GFN1-xTB (tight binding) run on zinc blende SiGe (space group F4̄3m) finished: isotropic shear modulus μ (Hill approximation) = 39.34 GPa, Young's modulus (Voigt–Reuss–Hill average) = 100.7 GPa, ΔE (vs. Pmm2 phase) = 6.76 meV atom⁻¹
DFT (PBE) run on CdSiCS (space group P3m1), -1% uniaxial strain along [0001] (remark: without LO-TO splitting) finished: highest-frequency Γ mode without LO–TO splitting = 613 cm⁻¹